DFT results

crystal & space group & case & theory & remark & result \\
\hline
Al$_2$C$_2$Hf$_3$V & #156 & - & HSE & - & calculated band gap 0.00 eV \\
Mg$_5$O$_6$Zn & #164 & - & PBEsol+D3 & - & atomic volume 9.4 Å^3/atom \\
As$_2$Ga$_4$PSb & #82 & - & TASK & - & directionally averaged hole effective mass (harmonic mean) 0.152 m_0 \\
Bi$_3$O$_2$SbTe$_4$ & #8 & - & evGW@r2SCAN & - & calculated band gap 1.10 eV \\
CaCu$_3$Ge & #99 & - & PET-OMat-S (machine-learned potential) & - & bulk elastic modulus 75 GPa \\
lanthanum nitride & #194 & - & optB88-vdW & - & calculated band gap 0.44 eV \\
TiSi2C3 & P3m1 & - & r²SCAN & - & directionally averaged hole effective mass (harmonic mean) 0.779 m_0 \\
AuO$_2$Y & #166 & - & LDA & - & ε$_∞$ (isotropic average) 5.628; n$_∞$ (orientational average) 2.372; linear birefringence (e-ray index minus o-ray index) -0.119 \\
PtCoO2 & R-3m & - & r²SCAN & doubtful: two programs disagree under PBEsol & Drude ħω_p (c-axis component) 0.127 eV; ρ$_{0λ}$ along c 32180 10⁻¹⁶ Ω m² \\
GeLi$_2$MgTe$_4$ & #82 & under biaxial strain of -1% in the (001) plane & GGA-PBEsol & without LO-TO splitting & top zone-centre optical mode 342 cm^-1 \\
ordered Ba$_{0.5}$Ca$_{0.5}$Se & #194 & in the unit cell of BaCaS$_2$ & HSE & without LO-TO splitting & top zone-centre optical mode 274 cm^-1 \\
AlCuPtTa & #216 & - & EAM (force field) & - & atomic volume 15.5 Å^3/atom \\
BaSr3H4As4 & Imm2 & - & MS-PBEl & - & atomic volume 25.7 Å^3/atom \\
CaSe$_2$SnSr$_2$Te$_2$ & #10 & - & WC & - & E$_f$ -1.44 eV per atom \\
CuMo$_2$Ru & #65 & in the unit cell of Ta$_2$RuCu & HSE & - & D(E) averaged from about 0.2 eV below to about 0.2 eV above E$_F$ 0.728 states/eV per atom; mean Fermi speed 4.172 10⁵ m/s \\
FH$_2$MgRb & #123 & uniaxially strained by +1.5% along [110] & DD-RSH-CAM & - & calculated smallest direct gap 6.766 eV \\